With r2SCAN meta-GGA, we obtain for BaAg2ZnF8 [P-1] a mean atomic volume of 15.2 Å³ per atom. With r2SCAN+rVV10, we obtain for C12H14O6 [P21/c] a density-of-states mass of conduction electrons of 8.6 m_e, a NC (300 K) of 6.3e+20 cm^-3, an E_CB2 − E_CB1 of 0.00 eV, a m*_DOS,h of 21 m_e, an effective density of states for holes at T = 300 K of 2.4e+21 cm^-3 and a VB1–VB2 splitting of 0.00 eV. With r2SCAN meta-GGA, we obtain for Sr4GaRuO8 [Cmmm] a density-of-states mass of conduction electrons of 5.8 m_e, a NC (300 K) of 3.5e+20 cm^-3, an energy difference from the first conduction band to the next with the same spin of 0.00 eV, a valence-band hole effective mass of 4.6 m_e, a m*_DOS,h of 7.8 m_e and an effective density of states for holes at T = 300 K of 5.5e+20 cm^-3. With r2SCAN+U, we obtain for CaMo3(BO3)4 [C2] an EFG Vzz (Ca) of -2.65 ×10²¹ V/m², a calcium electric field gradient (EFG) asymmetry parameter of 0.78, an absolute value of eQV_zz/h at the calcium nucleus of 2.61 MHz and a highest ν_NQR(Ca) of 0.524 MHz. Calculations on Ag2ScZr2S6 [P-31m] with r2SCAN meta-GGA yield an ε″ (interband, 0.5 eV) of 4.4, an ε″ (interband, 0.75 eV) of 1.1, an ε″ (interband, 1 eV) of 0.34, an ε″ (interband, 1.25 eV) of 0.13, an ε″ (interband, 1.5 eV) of 0.39 and an ε″ (interband, 2 eV) of 2.9. Calculations on NaBi2Cl7 [P-1] with r2SCAN shifted to the HSE06 gap+SOC yield a direct absorption edge (α = 1 μm⁻¹) of 3.64 eV, a calculated optical absorption onset relative to Eg of 0.17 eV, a direct absorption edge (α = 10 μm⁻¹) of 3.69 eV, a direct contribution to the absorption coefficient at 589 nm of 0.00 per μm and a photovoltaic efficiency limit of a 0.5 μm film from direct optical transitions of 0.7 %. Calculations on MnB2I8 [C2/m] with r2SCAN+U+rVV10 yield an E(VB) − E(VB−1) in the spin channel of the valence-band maximum of 0.18 eV. With r2SCAN meta-GGA, we obtain for K2Cl3F6 [P-1] an EFG Vzz (K) of -1.48 ×10²¹ V/m², a potassium electric field gradient (EFG) asymmetry parameter of 0.35, an absolute value of eQV_zz/h at the potassium nucleus of 2.15 MHz and a highest ν_NQR(K) of 1.10 MHz.